DD-PBE0 on HSE06 geometries gives substitutional Zn on the In site adjacent to substitutional Zn on the In site in bixbyite In$_{2}$O$_{3}$ (charge -1, spin 1/2, on the In site with 6 O at a mean 2.18 Å and the In site with 6 O at a mean 2.19 Å, about C1 symmetry, nucleus: In with 6 O at 2.14 to 2.21 Å, 3.97 Å from the atom with the most spin) (remark: this charge is never the stable one; the isotropic part lacks core polarization) a ¹¹⁵In isotropic hyperfine constant of -43.2 MHz and a ¹¹⁵In anisotropic HF coupling A$_{aniso}$ (A∥ = A$_{iso}$ + 2A_aniso) of 1.13 MHz.